DFT results

Calculations on BeHgTe₂ (space group I-42d) with DFT-r2SCAN yield a K$_{0}$ of 49 GPa.